With HSE, we obtain for CsRh3S5 (C2/m) a computed band gap of 1.07 eV.
With r²SCAN, we obtain for Sc5Pd2In4 (Pbam) an average Sc Bader charge of 1.46 e, an average Pd Bader charge of -1.65 e and an average In Bader charge of -1.00 e.